## V_O near the GeO2/Ge(001) interface, 1.9 Å into the amorphous GeO2 from interface 1, total charge 0, reaction: Ge-Ge + H2O → Ge-OH + H-Ge
r²SCAN results
remark: one path at one site in one model; may include a change elsewhere in the stack; not checked against measurements
barrier for the forward reaction: 1.66 eV